Formula, Space group, Case, Functional, Result
FeNiB2, Pmn21, +0.75% uniaxial strain along [100], GGA-PBE, a-axis length 3.095 Å; lattice constant b 5.177 Å; length of lattice vector c 3.959 Å; theoretical density 7.128 g/cm³; ⟨d_NN⟩ 1.969 Å; shortest Ni–X distance (X in the first shell) 2.132 Å
Ba₃Sn₂, "P4₃2₁2, #96", -, GGA-PBEsol, a-axis length 6.558 Å; length of lattice vector c 17.81 Å; theoretical density 5.631 g/cm³; ⟨d_NN⟩ 3.288 Å